Computed values

Task: estimate the PBEsol result for palladium (P-62m).
Answer: volumetric mass density 11.89 g/cm3, decomposition energy ΔEd (compound minus competing phases) 50 meV per atom and total density of states (TDOS) at EF 2.33 per eV per atom
In the lab, Pd (Fm-3m) shows a density of 12 g/cm³ (at STP).